Simulation summary

When hexagonal PbAs$_{2}$O$_{6}$ (P6$_{3}$/mcm) is calculated with r2SCAN, the net magnetization is 0.00 μ_B/atom. When rhombohedral MgCs$_{2}$P$_{2}$O$_{6}$ (R$\bar{3}$m) is calculated with HSE06, the computed band gap is 6.46 eV.